Zr₂Sn₂S₃Se₅ (P3m1), Te atom occupying a Se lattice site (site 2 of 5), 1 in 20 / DFT (LDA) (remark: doubtful: it includes the strain energy of another functional's geometry) / substitution energy: 0.9 eV
NbS3-I (P-1), W substituting for Nb (site 2 of 2), 1 in 8 / rVV10 / substitution energy: 2.2 eV
Hf₆In₂S (Fm-3m), Sn atom occupying an In lattice site, 1 in 8 / vdW-DF2 (remark: doubtful) / substitution energy: 0.0 eV
HfPd₉Zn₂ (P4/mmm), Au atom occupying a Pd lattice site (site 3 of 4), 1 in 18 / r2SCAN+rVV10 / substitution energy: -0.1 eV
RuCu₃Al₈ (Pm-3m), Li atom occupying a Cu lattice site, 1 in 6 / r2SCAN+SOC / substitution energy: 1.3 eV
MoP₂ (Cmc2₁), Cd atom occupying a Mo lattice site, 1 in 12 / r2SCAN+SOC (remark: doubtful: it includes the strain energy of another functional's geometry) / substitution energy: 4.3 eV
hexagonal ZrP (P6₃/mmc), Nb atom occupying a Zr lattice site, 1 in 16 / DFT (LDA) (remark: doubtful: it includes the strain energy of another functional's geometry) / substitution energy: 1.3 eV
Pd₃In₇ (Im-3m), Ni atom occupying a Pd lattice site, 1 in 12 / DFT-PBEsol / substitution energy: 0.9 eV
CaRhGe₃ (I4mm), Mg atom occupying a Ca lattice site, 1 in 5 / revTPSS (remark: doubtful: it includes the strain energy of another functional's geometry) / substitution energy: 2.1 eV
HfNb₃WC₅ (R3m), Zr atom occupying a Hf lattice site, 1 in 4 / DFT-HSE06 (remark: doubtful: the cells may differ in a second way, such as a distortion that only some of them made, so their differences needn't come from the stated change) / substitution energy: 0.0 eV
Bi₂Pt₂O₇ pyrochlore, As atom occupying a Bi lattice site, 1 in 8 / DFT-HSE06 / substitution energy: 0.2 eV
Hf₄SnC₂Bi (P-6m2), Al atom occupying a Sn lattice site, 1 in 4 / r2SCAN+SOC (remark: doubtful) / substitution energy: 0.2 eV